Tl5IBr8 [I-4] was studied in DD-RSH-CAM with spin-orbit coupling, where its calculated E_g^dir − E_g (DD-RSH-CAM) equals 0.00 eV.
Mg4Zr3N7 [R3] was studied in r²SCAN, where its ΔH_f equals -1.41 eV/atom.